## WMoO4 [P-6m2], neutral O interstitial, 24-atom cell, from the pure elements
LDA results
remark: doubtful: it includes the strain energy of another functional's geometry
defect formation energy: 2.05 eV

## calcite (CaCO$_{3}$), neutral O vacancy defect, 30-atom supercell, referenced to the pure elements
revTPSS results
remark: doubtful: it includes the strain energy of another functional's geometry
defect formation energy: 4.52 eV

## GeSi3 [P3m1], neutral Ge vacancy (site 4 of 4), 48-atom cell, Si-rich
r²SCAN results
defect formation energy: 3.91 eV

## ScZnAlO$_{4}$ [Imma], neutral Zn-on-Sc antisite, 28-atom supercell, referenced to the pure elements
PET-OMat-S (machine-learned potential) results
defect formation energy: 6.51 eV

## Ba2CuHgS4 [P4/mmm], neutral Cu vacancy, 32-atom cell, from the pure elements
PBEsol results
defect formation energy: 0.81 eV

## rocksalt SnSe [Fm$\bar{3}$m], neutral Se vacancy defect, supercell of 32 atoms, under tin-rich conditions
PBEsol results
remark: doubtful: it includes the strain energy of another functional's geometry
defect formation energy: 1.51 eV

## C15 NbCr2 [Fd-3m], neutral Nb vacancy, 24-atom cell, Cr-rich
PBEsol results
defect formation energy: 4.28 eV

## epsilon-InSe [P-6m2], neutral Se vacancy (site 1 of 2), 32-atom cell, Se-rich
PBE+D3(BJ) results
defect formation energy: 2.33 eV

## GeSi$_{2}$N$_{4}$ [P2$_{1}$/m], neutral N vacancy defect (site 2 of 4), 28-atom supercell, referenced to the pure elements
PBE results
remark: doubtful: it includes the strain energy of another functional's geometry
defect formation energy: 5.05 eV

## NbPS [Immm], neutral S-on-Nb antisite, 30-atom cell, from the pure elements
PET-MAD-S 1.6 (machine-learned potential) results
defect formation energy: 4.66 eV

## BN [Fmm2], neutral B vacancy defect, supercell of 24 atoms, under boron-rich conditions
rev-vdW-DF2 results
defect formation energy: 9.99 eV

## HfN [P6$_{3}$/mmc], neutral N vacancy defect, supercell of 36 atoms, under hafnium-rich conditions
PBE results
remark: doubtful: it includes the strain energy of another functional's geometry
defect formation energy: -0.08 eV